Calculated properties

At the r²SCAN level, Fe3Rh3Pt2 (P4/mmm) (remark: the magnetic order is undecided) shows a largest atomic magnetic moment of 3.35 Bohr magnetons, a magnetic polarization J of 0.00 T, a magnitude of the spin polarization at the Fermi level of 0.00 % and a magnetic energy difference ΔE = E_other − EFM (lowest-energy other order) of -16.9 meV per magnetic atom.
According to HSE06, HgCd3In2As2S4 (Pmn2_1) has a magnetic moment per atom of 0.00 Bohr magnetons per atom.
According to r²SCAN, Mn4Ga3Ge (I4/mmm) has a formation energy of -0.19 eV/atom.
According to r²SCAN, Zr3RhIr2In3 (P-62m) has a formation energy of -0.76 eV/atom.
At the revTPSS level, CaRh2As2 (I4/mmm) shows a formation energy of -0.75 eV/atom.
At the r²SCAN level, the (331) surface of Ni7Pt (Fm-3m) shows a surface formation energy of 2.29 J/m2.
At the r²SCAN level, the YTaB4 (041) surface (Pbam) shows a work function of 3.90 eV.
According to HSE06, beta-CaB4O7 has a theoretical bandgap of 8.59 eV.
According to r²SCAN, the (101) surface of Sc5TiB8O2 (P2/m) has a surface formation energy of 2.20 J/m2.
At the r²SCAN+rVV10 level, the Ca2InS3 (10-13) surface (P-3m1) shows a surface formation energy of 0.39 J/m2.
According to r²SCAN+rVV10, Sn2Sb (R-3m) has a mean atomic volume of 33.7 A^3/atom.
At the Boltzmann equation in PET-OMat, on a structure that the potential relaxed and DFT didn't level, Mg4NiO5 (R-3m) (temperature: 300) shows a mean frequency-normalised phonon linewidth at 300 K from MLIP-based Boltzmann transport of 1.04 %, a coherence fraction κC/κL at 300 K (MLIP, BTE) of 3.46 %, a 4-phonon scattering normalised by total scattering for heat-transporting modes at 300 K (phonon Boltzmann equation, MLFF) of 8.5 % and a thermal-conductivity-weighted median phonon mean free path at 300 K from the BTE with a machine-learning interatomic potential of 17.4 nm.
At the r²SCAN level, CeHf7O16 (P2) shows a formation energy of -3.74 eV/atom.
At the r²SCAN level, Li5Mn3As4 (P-43m) shows a formation energy of -0.67 eV/atom.
At the r²SCAN, from the optical spectrum level, Y2ZrN3 (C2/m) shows a plasma frequency of the Drude term of 5.17 eV.
At the HSE06 level, zircon-type YAsO4 (I4_1/amd) shows a theoretical bandgap of 6.11 eV.